DFT results

Crystal  Method  Result
H/Si4/H stack (strain +1.5%, 1.6E13 holes/cm²)  DFT-r2SCAN  Stark shift of the gap -33 meV; gate voltage -1.71 V; capacitance-equivalent thickness 1.76 nm
Br|Ge4Si2|Br with 20×10¹² holes per cm²  VASP (PBE, rigid bands)  Stark shift of the gap 156 meV; capacitance-equivalent thickness 1.56 nm
H|Si2Ge1|H at +1% strain with 24.5×10¹² holes per cm²  Quantum ESPRESSO (PBE, charged gate)  Stark shift of the gap -95 meV
2% tensile-strained CN/Ge1Si1/Br with a sheet electron concentration n_s = 20×10¹² cm⁻²  Ours   (LDA, rigid bands)  Stark shift of the gap 1 meV; gate voltage -2.20 V; capacitance-equivalent thickness 1.93 nm
NC|Si3|CN at −3% strain with 20×10¹² holes per cm²  Ours   (LDA, charged gate)  Stark shift of the gap -3 meV; gate voltage -5.56 V; capacitance-equivalent thickness 1.64 nm
H|Si1Ge1|H at −1% strain with 25×10¹² holes per cm²  VASP (PBE, rigid bands)  Stark shift of the gap -68 meV
H|Si5|H at −0.5% strain with 24×10¹² holes per cm²  Ours   (LDA, charged gate)  Stark shift of the gap -48 meV; gate voltage -2.16 V; capacitance-equivalent thickness 1.72 nm
Cl/Si1Ge3/H stack at +0.5% strain and 4E12 electrons/cm²  Ours   (LDA, charged gate)  Stark shift of the gap -37 meV; gate voltage -0.308 V; capacitance-equivalent thickness 2.16 nm
CN|Si3Ge1|H with 20×10¹² holes per cm²  Ours   (LDA, charged gate)  Stark shift of the gap -116 meV
CH3|Ge4|Cl with 10×10¹² electrons per cm²  Ours   (LDA, charged gate)  Stark shift of the gap -60 meV; gate voltage 1.96 V
electron-doped H–Si4Ge2–CH3 (n_2D = 1.55×10¹³ cm⁻²)  Quantum ESPRESSO (PBE, charged gate)  Stark shift of the gap -208 meV
Br/Si2/Cl with 1% tensile strain and hole doping of 1.65×10¹³ cm⁻²  VASP (PBE, rigid bands)  Stark shift of the gap 3 meV
H/H-terminated Si2 slab strained by −1.7% and carrying 15×10¹² excess electrons per cm²  DFT-r2SCAN  Stark shift of the gap -6 meV; gate voltage 2.43 V; capacitance-equivalent thickness 1.66 nm
Br/Si3/H slab with a sheet hole concentration of 20×10¹² cm⁻²  DFT-r2SCAN  Stark shift of the gap 31 meV; capacitance-equivalent thickness 1.39 nm
H|Ge4|H with 16×10¹² electrons per cm²  Ours   (LDA, rigid bands)  Stark shift of the gap -25 meV; gate voltage 1.81 V; capacitance-equivalent thickness 1.98 nm
H|Si2|H at +0.5% strain with 7×10¹² holes per cm²  VASP (PBE, rigid bands)  Stark shift of the gap -6 meV; gate voltage -0.868 V; capacitance-equivalent thickness 1.76 nm